{"compound": "thermal ALD of NiSi on Ni/Si-terminated NiSi(010) (axes b < a < c) from Ni(iPr-amd)2, then Si2Cl6, then H2", "system": "doses: 10 Pa for 2 s then 100 Pa for 10 s then 100 Pa for 10 s, with 5 s purges, iPr-amd: N,N'-diisopropylacetamidinate", "method": "a mean-field microkinetic model on rev-vdW-DF2 (worse than guessing on published processes)", "remark": "this model missed its lab check; growth from the precursor alone may be false; the precursor already loosens a ligand as it lands; the model has no sink for the precursor's carbon, so any that stays limits growth; saturation is unsure, as dense layers rebuild the surface; no growth of NiSi, with solid Si3N4 favoured; that may be false, as this functional puts deposition too far uphill", "net Ni growth per cycle at 100 °C [atoms/nm²]": 0.00, "net Si growth per cycle at 100 °C [atoms/nm²]": 0.00, "net Ni growth per cycle at 200 °C [atoms/nm²]": 0.00, "net Si growth per cycle at 200 °C [atoms/nm²]": 0.00}